Formula	Case	Method	Remark	TS Bader partial charge on the reacting Ni atom [e]	TS Bader partial charge on the reacting O atom [e]	TS Bader partial charge on the reacting C atom [e]	TS Bader partial charge on the reacting F atom [e]
clean NiO(100)	etch step CH2F2(g) → CH2F (on 1 Ni and 1 O) + F (on 1 Ni) (CH2F2 breaking its C-F bond), periodic surface cell, 1.38 nm² in area	r²SCAN+rVV10	no Hubbard U	1.34	-1.14	0.85	-0.66